{"formula": "a vacancy of N at the 180° domain wall on (10-10) in wurtzite GaN", "case": "the zigzag inversion boundary IDB*, charge +1, one defect per 99 Å² of wall, wall moving held flat", "xc": "HSE06 on r2SCAN+rVV10 geometries", "remark": "not checked against measurements", "DW migration barrier, defect-free, same wall area [eV]": 3.425}
{"formula": "Ta(HCl)(NH)Cl adsorbed on N-terminated ε-TaN(10-11)", "xc": "optB88-vdW//rev-vdW-DF2", "remark": "the same calculation in rev-vdW-DF2 missed its lab check; some starts fell apart, so it may be short-lived", "formation energy referenced to solid Ta and gas-phase HCl, NH3 and H2 [eV]": -3.87}
{"formula": "gas-phase dissociation MeOCH2CH2OMe → CH3OCH2CH2OCH2 + H", "case": "parent molecule: 1,2-dimethoxyethane", "xc": "r2SCAN-D4//ωB97X-D3(BJ)", "remark": "not checked against measurements", "bond dissociation energy (BDE) at 0 K [eV]": 3.87}
{"formula": "the gas-phase dissociation SiMe2(nPr) → SiMe2 + nPr", "xc": "B2GP-PLYP-D3(BJ)//ωB97X-D3(BJ)", "remark": "not checked against measurements", "bond dissociation energy (BDE) at 0 K [eV]": 2.53}
{"formula": "antiparallel BL PtS2 in the AbC AcB → AbC BaC sliding transition", "case": "strain: +2% biaxial, stacking order: bottom → top, anions: uppercase", "xc": "r2SCAN+rVV10", "remark": "this method missed its lab check", "shear DW width (FK model) [nm]": 3.25}
{"formula": "a-InGaZnO4", "case": "O atom (bonded to 2 In and 2 Zn; to 2 In and 1 Zn without the defect; 2.40 Å from the defect) at interstitial H (charge -1; as H on metal; nearest metals Zn at 1.7 Å, Zn at 1.8 Å, In at 2.2 Å, Zn at 2.5 Å and In at 3.2 Å)", "xc": "r2SCAN meta-GGA", "remark": "not checked against measurements; a learned potential made the glass; usually not the lowest form at this charge; without the cell's charged background, about 0.2 eV higher per unit of positive charge; with the core hole its sign may differ", "initial-state ΔBE(O 1s) vs. the O mean in the defect-free film [eV]": 0.03, "initial-state O 1s core-level binding energy shift relative to the same atom in the defect-free structure [eV]": -0.34}
{"formula": "zinc blende AlAs", "case": "hydrogen at an interstitial site (H_i), charge +1, Cs but nearly C3v symmetry, local vibrational mode: the 2nd highest of 6", "xc": "r2SCAN meta-GGA", "remark": "may lie within the host's longitudinal optical band", "harmonic frequency shift on replacing the defect's hydrogen with deuterium [cm^-1]": -8.5, "ratio of harmonic wavenumbers before and after replacing the H atom in the defect with deuterium": 1.021}
{"formula": "clean Co(0001)", "case": "ordered monolayer of the amine C8H19N (R-NH2 → RNH2*, R = octyl), coverage 4.76 molecules nm⁻², 1 per surface cell", "xc": "r2SCAN+rVV10 on rev-vdW-DF2 geometries", "remark": "not checked against measurements", "SAM formation energy per molecule vs the unfunctionalized surface and gas-phase precursor (negative if exothermic) [eV]": -1.39, "work function of the bare surface [eV]": 5.11}
{"formula": "Si2H6* on Si-precovered Mo(110), 10.7 Si nm⁻²", "case": "periodic surface cell of 1.12 square nanometres", "xc": "rev-vdW-DF2", "remark": "this method missed its lab check on clean surfaces", "adsorption energy, with more negative values meaning stronger binding [eV]": -0.40}
{"formula": "CH3C(CH3)O adsorbed at the Al-terminated γ-TiAl(110) surface", "xc": "rev-vdW-DF2", "remark": "this method missed its lab check", "adsorption energy, with more negative values meaning stronger binding [eV]": -1.57, "formation energy relative to CH4(g), H2O(g) and H2(g) [eV]": 1.30}
{"formula": "bare Ru(0001)", "case": "Si atom (in SiH; bonded to H, and to 3 Ru of the surface) of reacted SiH2 (split into SiH (on Ru) and H (on Ru)), coverage 0.99 per nm²", "xc": "r2SCAN ΔSCF on r2SCAN+rVV10 geometries", "remark": "not checked against measurements; other products may be lower", "Si 2p3/2 binding energy shift relative to Si bonded to 2 H in gas-phase SiH2, with the work function of the adsorbate-free surface added [eV]": -4.48, "initial-state component of the Si 2p3/2 XPS chemical shift with respect to Si coordinated by 2 H in gaseous SiH2, after addition of the adsorbate-free substrate's work function [eV]": 0.07, "screening contribution to the Si 2p3/2 binding energy shift with respect to Si bound to 2 H in gaseous SiH2, with the work function of the adsorbate-free surface added [eV]": -4.55}
{"formula": "VSi2", "sg": "P6_222, No. 180", "case": "Si randomly substituted for V, 5.8 defects per 100 lattice sites, i.e. 17% of the V sublattice", "xc": "r2SCAN on PBEsol geometries", "approximate V share of the projected DOS at the Fermi level [%]": 85, "approximate Si share of the projected DOS at the Fermi level [%]": 15}
{"formula": "Gd-substituted wurtzite GaN (8.33% cation-site substitution)", "case": "(0001) layer biaxially strained by -3%, one Ga44Gd4N48 quasirandom cell, no configurational averaging", "xc": "DFT-LDA", "remark": "not checked against measurements", "piezoelectric coupling coefficient kt^2 [%]": 0.8}
{"formula": "Rh vacancy on Si-terminated B20 RhSi(110)", "case": "lowest-energy termination, no surface reconstruction", "xc": "RPBE", "remark": "not checked against measurements", "effective formation energy (stoichiometric bulk reference, 300 °C) [eV]": 0.65}
{"formula": "gas-phase dissociation SnH2Me2⁺ → SnH2Me + CH3⁺", "xc": "ωB97M-V//ωB97X-D3(BJ)", "remark": "not checked against measurements", "0 K dissociation energy [eV]": 3.54}
{"formula": "gaseous Cu(C7H11N2)2 (C7H11N2 has SMILES CC([NH-])=CC1=NCCC1)", "case": "from the crystal with space group P-1, 2 formula units per primitive cell", "xc": "r2SCAN on an unrelaxed geometry taken from a crystal", "energy of the S = 3/2 state relative to the S = 1/2 state [kJ/mol]": 264}
{"formula": "the reaction SiCl3N(CH3)2* → N(CH3)2* + SiCl3* on Si-terminated tetragonal MoSi2(112)", "xc": "RPBE//rev-vdW-DF2", "remark": "a lower path, on which other bonds change too, may exist; only an estimate, as no saddle converged; the reactant is unbound in this method, so this means little", "activation energy (Ea) relative to the adsorbed reactant state [eV]": 0.94}
{"formula": "gas-phase dissociative ionization e⁻ + SiF4(NHMe2) → SiF3(NHMe2)⁺ + F + 2 e⁻", "xc": "PBE0-D3(BJ)//ωB97X-D3(BJ)", "remark": "not checked against measurements", "Eth (thermochemical, 0 K) [eV]": 11.68}
{"formula": "CoSi2", "sg": "Fm-3m, No. 225", "case": "cubic fluorite, compressed along [100] with the remaining strain components free to relax", "xc": "r2SCAN meta-GGA", "remark": "past the first instability in r2SCAN", "ε_trans along [010] at ε_axial = −14% [%]": 5.4, "ε_trans along [010] at ε_axial = −16% [%]": 6.3, "ε_trans along [010] at ε_axial = −18% [%]": 7.1, "ε_trans along [010] at ε_axial = −20% [%]": 8.0, "ε_trans along [010] at ε_axial = −22% [%]": 8.9, "ε_trans along [010] at ε_axial = −24% [%]": 10.0}
{"formula": "bare NiSi(010), in the setting Pnma, whose b is the shortest axis", "case": "surface Ni atom (bonded to 4 Si, and to C of the adsorbate; 0.1 Å above the adsorbate-free surface's top heavy atom) beside intact adsorbed Co(CO)3(NO), coverage 0.89 per nm²", "xc": "PBEsol ΔSCF on r2SCAN+rVV10 geometries", "remark": "its lab check passed, but had no case like this; the thin slab distorts; the surface is metastable, as it has a lower form; partly dissociated, with a bond stretched by over 18%; a bond of the surface opens", "ΔEB(Ni 2p3/2) relative to the substrate line [eV]": -0.42}
{"formula": "Cu-for-Al substitution at the CSL interface of RuAl(110) and TiN(111) (Ti-terminated)", "case": "1.64 nm² of interface per solute atom, surface cell ratio 13:21, relative rotation 11.3°, residual TiN strain 1.7% / -1.2%", "xc": "RPBE", "remark": "the same calculation in r2SCAN missed its lab check; an idealized interface, with no sites tried inside the TiN; the conductor would break within itself first", "Rice-Wang change in work of separation per solute atom, solute on the RuAl fracture surface (negative if embrittling) [eV]": 0.18}
{"formula": "monoclinic (P21/c) ZrO2 with Sc on 3.12% of the cation sites and Ta on 3.12% of the cation sites", "case": "stress-free, one quasi-random Zr30ScTaO64 cell", "xc": "r2SCAN+rVV10", "mean Z* of Sc [e]": 4.03, "mean Z* of Zr [e]": 5.31, "mean Z* of Ta [e]": 6.28, "mean Z* of O [e]": -2.65}
{"formula": "cubic rocksalt (B1) AlN with zinc and vanadium substituting 25% and 12.5% of the cations, respectively", "case": "no applied stress, one SQS realization with cell contents Al30Zn12V6N48", "xc": "r2SCAN+rVV10", "N effective coordination number": 5.5, "mean bond distance of N to its bonded neighbours [Å]": 2.036}
{"formula": "the aqueous cleavage of the Ti-O bond of TiF3-OTi(OH)3 (a cluster model of TiO2) by HCl", "case": "3 further explicit waters, etchant at 1 mol/L, its parts already together, a path on which the metal first binds the new group", "xc": "r2SCAN-D4/SMD//B3LYP-D4", "remark": "this method missed its lab check; the change with temperature is unreliable; the metal has fewer neighbors than in many solids, so may react far more easily than its film; the metal may hold too few waters; ωB97M-V's barriers on metals are below measured ones; forms with a further bridge, which can be much lower, were left out", "log10 of the reaction rate per bond in 1/s from the Eyring equation at 80 °C with the preassociated etchant complex at 1 M": 5.2}
{"formula": "gas-phase ligand-exchange reaction WOF4 + Zn(C2H5)2 → WO(C2H5)F3 + Zn(C2H5)F", "xc": "ωB97X-D3(BJ)", "distance between the W and F atoms of the reacting bond in the first reactant [Å]": 1.85, "W-F Mayer BO (reacting bond, reactant 1)": 1.02, "Hirshfeld atomic charge on tungsten in reactant 1 [e]": 1.01, "length of the reacting Zn–C bond in the second reactant [Å]": 1.96, "Zn–C Mayer bond order in the second reactant (reacting bond)": 0.97, "q(Zn) (Hirshfeld, second reactant) [e]": 0.48}
{"formula": "one Sb atom on free-standing monolayer 1H-MoS2 with O in place of one S of the upper face", "xc": "rev-vdW-DF2 on r2SCAN+rVV10 geometries", "remark": "the same calculation in r2SCAN+rVV10 missed its lab check", "adsorption energy at the most stable site, relative to the isolated atom (positive = bound) [eV]": 0.46, "transition-state energy for penetration relative to the free atom [eV]": 5.53, "energy at the most stable site relative to an adatom on the pristine sheet [eV]": 0.03, "energy difference between the penetration transition state and an adatom on the pristine sheet, positive if the transition state is higher [eV]": 6.03}
{"formula": "an isolated pair of neutral C and Fe atoms", "case": "lowest electronic state found, spin-unrestricted", "xc": "scalar-relativistic r2SCAN", "S² expectation value at an internuclear distance of 1.4 Å": 2.08}
{"formula": "amorphous Al2O3 with a surface OH density of 7.2 nm⁻²", "case": "O atom (bonded to C and Ti; accepting an H bond from O; one of 3 alike) of intact adsorbed Ti(OMe)4, θ = 0.90 nm⁻²", "xc": "r2SCAN on r2SCAN+rVV10 geometries", "remark": "one small patch, and a learned potential made the glass; the surface is metastable, as it has a lower form", "Bader charge on O in the ground state [e]": -1.15, "atoms-in-molecules (AIM) charge on O with the core vacancy present and its charge counted [e]": -0.70, "adsorbate Bader electron gain in the core-hole state (overstates charge transfer)": 0.12, "range of initial-state O 1s core-level shifts among like atoms (max − min) [eV]": 0.39}
{"formula": "Cp adsorbates on Mo3Si(110) with Si termination", "case": "periodic surface cell of 2.03 square nanometres", "xc": "rev-vdW-DF2", "WF at 3.9 per nm² [eV]": 4.00, "average QTAIM (Bader) charge per adsorbate at 3.9 nm⁻² [e]": -0.92, "WF at 4.4 per nm² [eV]": 4.21, "average QTAIM (Bader) charge per adsorbate at 4.4 nm⁻² [e]": -0.76, "WF at 4.9 per nm² [eV]": 4.07, "average QTAIM (Bader) charge per adsorbate at 4.9 nm⁻² [e]": -0.67}
{"formula": "beta-MgPd3", "xc": "r2SCAN with spin–orbit coupling", "remark": "not checked against measurements", "electron-phonon coupling strength λ": 0.280, "electron–phonon transport coupling parameter": 0.291, "logarithmic average phonon frequency ω_log [meV]": 11.7}
{"formula": "gas-phase dissociative ionization e⁻ + SnMeI2 → SnI2⁺ (rearranged) + CH3 + 2 e⁻", "xc": "B2GP-PLYP-D3(BJ)//ωB97X-D3(BJ)", "remark": "not checked against measurements", "Eth (thermochemical, 0 K) [eV]": 9.65}
{"formula": "O at the Al(111)/TiN(111) coincidence interface with Ti-terminated TiN", "case": "0.90 nm² of interface per solute atom, surface cell ratio 13:12, relative rotation 16.1°, residual TiN strain -1.7% / -1.7%", "xc": "RPBE", "remark": "the same calculation in r2SCAN missed its lab check; an idealized interface, with no sites tried inside the TiN; the fracture surfaces are metastable; the conductor would break within itself first", "Rice-Wang change in work of separation per solute atom, solute on the TiN fracture surface (negative if embrittling) [eV]": -1.68}